bare Ru(0001), surface Ru atom (bonded to H and 9 Ru; level with the adsorbate-free surface's top heavy atom; one of 7 alike) beside the adsorbed product of the step SiH2* → SiH* + H* (earlier: SiH4 dissociates at its bond to H, then the fragment gives H to the face), coverage 0.99 per nm²; PBEsol ΔSCF on r2SCAN+rVV10 geometries (remark: its lab check passed, but had no case like this; one H had left the Si atom beforehand, which the equation doesn't show; the product may have lower forms); Ru 3d5/2 BE (vs. EF, one-point calibration to experiment) 279.70 eV; Ru 3d5/2 binding energy shift relative to the substrate peak -0.29 eV